Simulation summary

[HISS] an O vacancy holding one H in amorphous In-Ga-Zn oxide (In:Ga:Zn = 2:1:2), mean over sites (remark: a learned potential made the glass; not checked against measurements; leaves out levels buried in the valence band, so may be too shallow; some of its traps are shallow in r2SCAN, and may ionise in a larger cell): occupied KS defect level relative to the CBM, charge state -1 = -1.29 eV
[DD-PBE0] H_O (one H on an O site) in amorphous InGaZnO4, site-averaged value (remark: a learned potential made the glass; not checked against measurements; leaves out levels buried in the valence band, so may be too shallow; some of its traps are shallow in r2SCAN, and may ionise in a larger cell): occupied KS defect level relative to the CBM, charge state -1 = -1.59 eV